Relaxed structures from a DFT study of the gas-phase protolysis Ta(CH3)2Cl3 + HCl → Ta(CH3)Cl4 + CH4

They can include metastable forms and fragments. Learned potentials proposed many of the starting structures.

The reactants' complex (2 C, 4 Cl, 7 H and 1 Ta atoms, singlet), relaxed in ωB97X-D3(BJ):
14
pbc="F F F"
Ta -1.048 0.193 -0.359
C 0.574 0.184 -1.743
H 0.915 1.201 -1.987
H 1.402 -0.341 -1.229
H 0.333 -0.364 -2.664
C -0.719 -0.778 1.51
H -1.386 -1.639 1.655
H 0.325 -1.145 1.477
H -0.809 -0.083 2.358
Cl -0.049 2.087 0.598
Cl -3.006 1.268 -0.821
Cl -1.695 -1.847 -1.22
Cl 3.035 0.177 1.26
H 2.129 1.086 1.165
